Computed values

An interstitial Mn atom in diamond cubic Si (Fd-3m, #227) (charge 0, spin 3/2, about C3v symmetry, nucleus: Si with 4 Si at 2.35 to 2.36 Å, 4.5 Å from the atom with the most spin, mean of 6 alike) was studied in DD-PBE0 on HSE06 geometries, where its net spin within the atom's Voronoi cell equals -0.001 electrons.
A pair made of an interstitial F atom and an interstitial H atom in monoclinic HfO2 (P21/c, #14) (charge -1, spin 1/2, about C1 symmetry, nucleus: F with 3 Hf at 2.10 to 2.49 Å and 2 O at 2.25 Å, part of the defect, 3.45 Å from the atom with the most spin) was studied in PBEsol on HSE06 geometries (remark: this charge is never the stable one), where its net spin within the atom's Voronoi cell equals 0.003 electrons.
Mg on Si's site next to interstitial H in 4H-SiC (P63mc) (4H polytype, charge +1, spin 1, on the quasi-cubic site of Si, about Cs symmetry, nucleus: Si with 4 C at 1.85 to 1.88 Å, 1.85 Å from the atom with the most spin, mean of 2 alike) was studied in HSE06 hybrid DFT, where its net spin within the atom's Voronoi cell equals -0.002 electrons, its PAW-sphere s spin population of the atom equals -0.003 electrons, its integrated p spin density inside the atomic PAW sphere equals -0.006 electrons and its Nd↑ − Nd↓ in the atom's PAW sphere equals 0.007 electrons.
Within HSE06 hybrid DFT, Ge on Si's site in alpha-quartz SiO2 (P3221) (charge -1, spin 1/2, about C1 symmetry, nucleus: Si with 4 O at 1.58 to 1.63 Å, 3.22 Å from the atom with the most spin) (remark: a lower, rearranged state exists) is found to have a net spin within the atom's Voronoi cell of 0.005 electrons, a PAW-sphere s spin population of the atom of 0.003 electrons and an integrated p spin density inside the atomic PAW sphere of 0.003 electrons.
C on Si's site next to P on Si's site in beta-Si3N4 (P63/m) (charge 0, spin 1/2, about C1 symmetry, nucleus: Si with 4 N at 1.72 to 1.74 Å, 2.52 Å from the atom with the most spin) was studied in PBEsol on HSE06 geometries, where its net spin within the atom's Voronoi cell equals 0.039 electrons.